3C-SiC (space group F-43m) doped with 1.5×10²¹ cm⁻³ Mg occupying 3.12% of the C sites, neutral impurities periodically arranged on sites of 3m symmetry, undoped crystal's r2SCAN cell dimensions, no spin-orbit interaction
functional: LAK on r2SCAN geometries
remark: not checked against measurements; another form is close in energy, and other methods may prefer it
normalised unfolded VB group velocity vs. the undoped VB, at the one-hole-per-dopant Fermi level: 0.92
Bloch character retained by the unfolded valence band at the energy to which one hole per dopant would empty it: 72 %
valence-band weight on Mg at the depth one hole per dopant would empty the band to: 0.2 %
percentage of valence-band character on the replaced atom in the pristine host at the Fermi energy set by one hole per dopant: 2.3 %

hexagonal AlN (P63mc) with Te substituting for 2.78% of the N atoms (1.3×10²¹ cm⁻³), supercell with periodic neutral dopants, lattice constants from r2SCAN for the undoped host, m site, no spin-orbit
functional: HSE06 on r2SCAN geometries
remark: not checked against measurements
doped-to-undoped conduction band velocity ratio at the filling level for one electron per dopant, corrected for supercell band folding: 0.85
spectral weight retained by the unfolded CB at the energy that one electron per dopant would fill it to: 57 %
proportion of conduction-band wavefunction weight on Te sites at E_F assuming one electron per dopant: 2.0 %
CB weight on replaced host atom (undoped, at E_F for n = N_dopant): 0.8 %

Sb-doped Si3Ge (P-4m2, 1.56% of Ge sites substituted, 1.9×10²⁰ cm⁻³), periodically doped ordered alloy, neutral impurities, r2SCAN cell parameters from before doping, excluding SOC
functional: DFT (r2SCAN)
remark: not checked against measurements
doped-to-undoped band velocity ratio at the Fermi surface, corrected for supercell band folding: 1
spectral weight of the band crossing E_F after unfolding: 98 %
fraction of the band's weight on antimony at the Fermi surface: 2.0 %
fraction of the band on the replaced host atom prior to doping, at the Fermi surface: 0.6 %

InSb (F-43m) with Mg on 3.12% of the In sites (4.5×10²⁰ cm⁻³), periodic array of neutral dopants, at the undoped r2SCAN+rVV10 lattice, no spin-orbit coupling
functional: HSE06 on r2SCAN geometries
remark: not checked against measurements
doped-to-undoped band velocity ratio at the Fermi surface, corrected for supercell band folding: 0.98
spectral weight of the band crossing E_F after unfolding: 99 %
fraction of the band's weight on magnesium at the Fermi surface: 0.2 %
fraction of the band on the replaced host atom prior to doping, at the Fermi surface: 0.6 %

crystalline InAs (F-43m) containing 6.25 Sb_As impurities per hundred As sites (1.1×10²¹ cm⁻³), ordered doping with neutral centers, lattice parameters constrained to undoped r2SCAN+rVV10 values, excluding spin-orbit coupling
functional: TASK on r2SCAN geometries
remark: not checked against measurements
doped-to-undoped conduction band velocity ratio at the filling level for one electron per dopant, corrected for supercell band folding: 1
spectral weight retained by the unfolded CB at the energy that one electron per dopant would fill it to: 97 %
proportion of conduction-band wavefunction weight on Sb sites at E_F assuming one electron per dopant: 2.8 %
CB weight on replaced host atom (undoped, at E_F for n = N_dopant): 3.1 %

crystalline GaSb (F-43m) containing 6.25 Si_Ga impurities per hundred Ga sites (1.1×10²¹ cm⁻³), ordered doping with neutral centers, lattice parameters constrained to undoped r2SCAN+rVV10 values, excluding spin-orbit coupling
functional: TASK on r2SCAN geometries
remark: not checked against measurements
doped-to-undoped band velocity ratio at the Fermi surface, corrected for supercell band folding: 0.99
spectral weight of the band crossing E_F after unfolding: 88 %
fraction of the band's weight on silicon at the Fermi surface: 6.2 %
fraction of the band on the replaced host atom prior to doping, at the Fermi surface: 2.9 %

InSb (F-43m) with Si on 6.25% of the In sites (9.0×10²⁰ cm⁻³), periodic array of neutral dopants, at the undoped r2SCAN+rVV10 lattice, no spin-orbit coupling
functional: DFT (r2SCAN)
remark: not checked against measurements
doped-to-undoped band velocity ratio at the Fermi surface, corrected for supercell band folding: 0.98
spectral weight of the band crossing E_F after unfolding: 76 %
fraction of the band's weight on silicon at the Fermi surface: 7.4 %
fraction of the band on the replaced host atom prior to doping, at the Fermi surface: 3.4 %